Crystal	Space group	Case	Functional	Remark	Surface energy [J/m2]
VRh₅ (010)	Cmmm, no. 65	thickness t = 5.6 Å	r2SCAN+SOC	doubtful: it includes the strain energy of another functional's geometry	2.30